DFT results

r2SCAN run on boundary diffusion of Ge in fcc Rh along the Σ11 (113)[11̄0] symmetric tilt boundary (remark: this method missed its lab check) finished: segregation energy from its most stable site in bulk Rh (negative if bound) = -0.30 eV
RPBE run on gold diffusion along the coincidence-site-lattice interface between rhodium (111) and titanium-terminated TiN(111), 16:13 coincidence cell, rotation angle 13.9°, TiN strained by -0.4% and -0.4% (remark: the same calculation in r2SCAN missed its lab check; an idealized interface; metastable, as the host can rebuild around the defect) finished: segregation energy from its most stable site in bulk Rh (negative if bound) = -0.30 eV